Calculated properties

crystal & space group & case & functional & result \\
\hline
h-BN & - & substitutional palladium impurity at the boron site & HSE06 & distance between Pd and its nearest neighbor N in the -2 charge state 2.06 angstrom; Pd dopant offset from the lattice site at q = -2 1.20 angstrom; distance between Pd and its nearest neighbor N in the -3 charge state 2.09 angstrom; Pd dopant offset from the lattice site at q = -3 1.42 angstrom \\
wurtzite GaN & P63mc & Pd on Ga's site & HSE06 & distance between Pd and its nearest neighbor N in the -1 charge state 2.13 angstrom; Pd dopant offset from the lattice site at q = -1 0.15 angstrom; distance between Pd and its nearest neighbor N in the -2 charge state 2.13 angstrom; Pd dopant offset from the lattice site at q = -2 0.38 angstrom \\